Sc4SbS3 (No. 194) was studied in r2SCAN meta-GGA, where its shear modulus equals 57 GPa and its elastic modulus equals 143 GPa. cryolite-type ScNa3F6 was studied in r2SCAN+rVV10, where its shear modulus equals 27 GPa and its elastic modulus equals 68 GPa. Within r2SCAN meta-GGA, V3AlO6 (No. 148) is found to have a shear modulus of 92 GPa and an elastic modulus of 240 GPa. Pt3BaO6 (No. 65) was studied in r2SCAN meta-GGA, where its shear modulus equals 55 GPa and its elastic modulus equals 151 GPa. Al2TiSi (No. 131) was studied in r2SCAN meta-GGA, where its shear modulus equals 103 GPa and its elastic modulus equals 243 GPa. Within r2SCAN+rVV10, SrBaNF (No. 160) is found to have a shear modulus of 29 GPa and an elastic modulus of 74 GPa. Mo12CrFe7O48 (No. 1) was studied in r2SCAN+U, where its shear modulus equals 28 GPa and its elastic modulus equals 57 GPa. Al9Mg7Sr3CsN16 (No. 1) was studied in r2SCAN meta-GGA, where its shear modulus equals 87 GPa and its elastic modulus equals 216 GPa.